Calculated properties

r2SCAN+rVV10 run on Cs3Hg2CdBr9 in #164 finished: principal component of the electric field gradient at the cadmium site = 0.20 ×10²¹ V/m², Cd quadrupolar asymmetry parameter ηQ = 0.00
DFT-r2SCAN run on Cu5Te2Se2 in #12 finished: principal component of the electric field gradient at the tellurium site = -15.1 ×10²¹ V/m², Te quadrupolar asymmetry parameter ηQ = 0.12, principal component of the electric field gradient at the selenium site = 6.89 ×10²¹ V/m², Se quadrupolar asymmetry parameter ηQ = 0.01